AsTaO₄ (Cmmm, orthorhombic), initial space group P1̄ by GGA-PBE → density 7.120 g/cm^3, avg. NN distance r_NN 2.020 Å, a-axis lattice constant 6.798 Å, b-axis lattice constant 7.002 Å, lattice parameter c 3.134 Å, minimum Ta–neighbor distance d_min 1.979 Å
titanium niobium nitride Ti₂NbN₃ (Immm, orthorhombic) by r²SCAN → density 6.420 g/cm^3, avg. NN distance r_NN 2.120 Å